Q: What does r2SCAN+rVV10 + transition-state theory with a kT/h prefactor give for a Si dangling bond back-bonded to three C atoms near the interface of SiO₂ on the polar (0001) and (000-1) faces of 4H-SiC (0.8 Å into the 4H-SiC from interface 1, the Si face, (0001), of 4H-SiC against SiO2, total charge 0, reaction: Si-H + HF → Si-F + H2) (remark: one path at one site in one model; not checked against measurements)?
A: The log10 of the forward rate constant (s⁻¹) from the ZPE-corrected barrier at 125 °C is -2.1, the log10 of the forward rate constant (s⁻¹) from the ZPE-corrected barrier at 400 °C is 4.3, the log10 of the reverse-reaction rate per second with zero-point vibrational energy correction, 125 °C is -12.3 and the log10 of the reverse-reaction rate per second with zero-point vibrational energy correction, 400 °C is -1.8.